| Formula | Symmetry | Functional | Remark | E$_{mix}$ (ref. Nb$_2$VAu$_2$ and Nb$_2$VCu$_2$, both I4/mmm) [meV/atom] |
|---|---|---|---|---|
| Nb2VCuAu | I4mm | optB88-vdW | doubtful: it includes the strain energy of another functional's geometry | -19.61 |